Crystal; Symmetry; Method; Remark; Enthalpy of formation [eV/atom]
Zr6ON3; R3, rhombohedral; MACE-MPA-0 (machine-learned potential); -; -1.62
Mg2Ir3Zn6; C2/m, monoclinic; PET-OMAD-S (machine-learned potential); -; -0.25
TaTiCoRu5; Pm, monoclinic; HSE; doubtful: it includes the strain energy of another functional's geometry; -0.11
La3Li3Bi2Sb2; I-4, tetragonal; GGA-PBEsol; -; -0.84
RhPd; P3m1; HSE; doubtful: it includes the strain energy of another functional's geometry; 0.06
Mg4Zn2Cd2TeSSe6; Cm, monoclinic; r²SCAN; -; -1.08
Mg3ZnCd6S2Te8; P1; r²SCAN; -; -0.77
SbPS3; Pmn21, orthorhombic; r2SCAN+D4; doubtful: it includes the strain energy of another functional's geometry; -0.18